monoclinic hafnium(IV) oxide, Zr dopant on a Hf site neighboring an interstitial Cu atom (Zr_Hf–Cu_i), charge +2, spin 1/2, about C1 symmetry, nucleus: Hf with 7 O at 2.04 to 2.23 Å and 1 Cu at 2.55 Å, 2.55 Å from the atom with the most spin, the higher in isotropic coupling's size of 2 such
functional: PBEsol on HSE06 geometries
remark: hardly checked against measurements for such a metal; the isotropic part lacks core polarization
isotropic hyperfine coupling constant of ¹⁷⁷Hf: -5.36 MHz
¹⁷⁷Hf anisotropic hyperfine parameter b (A∥ = a + 2b): -0.24 MHz